First-principles data

amorphous HfO2 with 6.7 F per nm², reaction F* + aniline → NHPh* + HF, 1.19 nm² cell, gas at 10 Pa; transition-state theory on HSE06-D3(BJ)//r2SCAN+rVV10 (remark: r2SCAN+rVV10 missed its lab check on sticking probabilities; includes a rearrangement of the surface; one patch of a glass that a learned potential made; the slab has a lower form); log10(net TOF / s⁻¹) at 150 °C, without competing reactions -12.8; log10(net TOF / s⁻¹) at 250 °C, without competing reactions -7.8; log10(net TOF / s⁻¹) at 350 °C, without competing reactions -5.5; log10(net TOF / s⁻¹) at 450 °C, without competing reactions -4.8
bare Rh(111), C atom (bonded to 3 H and O) of intact adsorbed SiMe3(OMe), coverage 1.01 per nm²; RPBE ΔSCF on r2SCAN+rVV10 geometries (remark: not checked against measurements); core-level C 1s binding-energy shift (relative to C bonded to 3 H and O in gaseous SiMe3(OMe), after adding the adsorbate-free surface's work function) -1.16 eV
InGaZnO4 in the amorphous state, O atom (neighbours Ga at 1.91 Å (which has 4 O), Ga at 1.96 Å (5 O), Ga at 1.97 Å (3 O), In at 2.47 Å (6 O); 3.25 Å from the defect) at an O vacancy (charge 0; the missing O was bonded to 1 Ga and 3 Zn; nearest metals Ga at 1.5 Å, Zn at 1.5 Å, Zn at 2.6 Å, Zn at 2.7 Å and Ga at 3.6 Å); DFT (r2SCAN) (remark: such values missed their lab check; a learned potential made the glass); oxygen-17 quadrupolar coupling C_Q -2.64 MHz; asymmetry parameter of the nuclear quadrupole interaction 0.88
AlN with 33.3% cation-site Lu doping in the layered-hexagonal (h-BN-type) phase, layers held planar, lattice-matched in plane to wurtzite (0001), biaxially strained by +1%, one SQS supercell (Al32Lu16N48); DFT-LDA (remark: not checked against measurements); cell parameter a 3.323 angstrom; c 4.553 angstrom
one Pt atom on free-standing pristine monolayer 1H-MoS2; RPBE on r2SCAN+rVV10 geometries (remark: the same calculation in r2SCAN+rVV10 missed its lab check); adsorption energy at the most stable site, relative to the isolated atom (positive = bound) 2.14 eV; saddle-point energy for permeation relative to the free atom 2.96 eV
bixbyite In2O3, vacancy–Mg defect pair (VO–MgIn), charge +2, spin 1/2, on the In site with 6 O at a mean 2.19 Å, about C1 symmetry, nucleus: O with 1 Mg at 2.03 Å and 3 In at 2.19 to 2.36 Å, 2.44 Å from the atom with the most spin; hybrid DFT (HSE06); smallest-magnitude principal value of the ¹⁷O hyperfine tensor 3.74 MHz; ¹⁷O A-tensor eigenvalue of intermediate magnitude 4.56 MHz; ¹⁷O A-tensor eigenvalue of largest magnitude -141 MHz; A_iso^core(¹⁷O) 42.2 MHz
Si, C–Bi defect pair (CSi–BiSi), q = -1; DFT (r2SCAN) (remark: such values missed their lab check; one k-point can split like atoms by about 0.3 eV; the frozen core may make Si's shifts 10 to 20% too large); initial-state Si 2p core-level binding-energy shift relative to the perfect crystal, averaged over 2 atoms 2.4 Å from the defect center 0.07 eV; initial-state Si 2p core-level binding energy shift relative to the pristine crystal for an atom 2.5 Å from the defect center 0.05 eV; Si 2p BE(defective) − BE(pristine), initial state only, 2-atom mean for the lower-valued of 2 kinds of site at 3.5 Å from the defect centre -0.34 eV; initial-state chemical shift of the silicon 2p binding energy, referenced to the perfect lattice, for the atom with the higher value of 2 distinct kinds lying 3.5 Å from the centre of the defect -0.26 eV; initial-state Si 2p core-level binding energy shift relative to the pristine crystal for an atom 3.7 Å from the defect center -0.15 eV; initial-state Si 2p core-level binding-energy shift relative to the perfect crystal, averaged over 4 atoms 3.8 Å from the defect center -0.17 eV
bare Mo(110), Mo(CO)6 adsorbed on a full inhibitor layer of bis(dimethylamino)dimethylsilane (bound by SiMe2(NMe2)2 → SiC6H17N2* + ½ H2; 2.0 per nm²), 1.54 nm² cell; transition-state theory on optB88-vdW//r2SCAN+rVV10 (remark: not checked against measurements; with estimated vibrations); Arrhenius activation energy of molecular desorption at 250 °C 0.55 eV; base-10 logarithm of the rate constant for desorption of the intact molecule in s⁻¹ at 150 °C 9.9; base-10 logarithm of the rate constant for desorption of the intact molecule in s⁻¹ at 250 °C 11.1; base-10 logarithm of the rate constant for desorption of the intact molecule in s⁻¹ at 350 °C 12.0
gas-phase dissociation HfCl3(NHtBu) → HfCl2(NHtBu) + Cl; PBE0-D3(BJ)//ωB97X-D3(BJ) (remark: not checked against measurements); BDE(0 K) 5.27 eV
AlMe2Cl adsorbed on GaN(10-10), with one OH on each top Ga and one H on each top N, intact molecule, surface coverage 1.01 nm^-2; HSE06-D3//r2SCAN+rVV10 (remark: not checked against measurements); adsorption energy relative to ½ [AlMe2Cl]2 -1.28 eV
gas-phase reaction TaF4(OEt) → TaHF4 + MeCHO; ωB97M-V//PBE0-D3(BJ) (remark: not checked against measurements; the saddle lies below the separated products); one-step activation enthalpy at 298 K 181.8 kJ/mol; one-step activation free energy at 298 K and 1 bar 185 kJ/mol; one-step activation free energy at 500 K and 1 bar 186 kJ/mol; one-step activation free energy at 700 K and 1 bar 186 kJ/mol
acac-release step SiH3OC(CH3)(CHC(CH3)(O))* ⟶ acac* + SiH3* at the Ir(111) surface, acac: acetylacetonate; harmonic transition-state theory on optB88-vdW//rev-vdW-DF2 (remark: the same calculation in rev-vdW-DF2 missed its lab check on barriers; a lower, chelated state may have been missed; the path may rise further; the barrier may be far too high, as the path may not begin at the reactant's lowest pose; it probably has a faster way to split; only an estimate, as no saddle converged; further bonds break past the saddle); decadic logarithm of the forward rate coefficient in s⁻¹ at 200 °C 7.3; decadic logarithm of the forward rate coefficient in s⁻¹ at 300 °C 8.4; decadic logarithm of the forward rate coefficient in s⁻¹ at 400 °C 9.2